Crystal & Space group & Case & Method & Remark & Equilibrium activation energy of diffusion by Os vacancies, from its most stable site (Os-rich) [eV] & Equilibrium activation energy of diffusion by Os vacancies, from its most stable site (Al-rich) [eV] \\
\hline
OsAl & Pm$\bar{3}$m, no. 221 & dissolved Ti, rich limits set by the pure elements or spontaneous vacancies, ignoring other compounds & PBEsol on r2SCAN geometries & the same calculation in r2SCAN missed its lab check; this route is in doubt & 5.54 & 3.44 \\